First-principles data

Calculations on wurtzite SiGe [P63mc, hexagonal] (+2.4% uniaxial strain along [11-20]) with PET-OMAD-S (machine-learned potential) yield an average volume per atom of 21.5 Å3/atom.
With LDA, we obtain for Si5Ge4Sn [R3m, rhombohedral] an average volume per atom of 22.1 Å3/atom.